orthorhombic GaAlO₂ in Imm2 by r2SCAN meta-GGA (remark: doubtful: the cell and its end members may not have kept one structure) => excess enthalpy over a mechanical mixture of Immm GaO and Immm AlO -57.49 meV per atom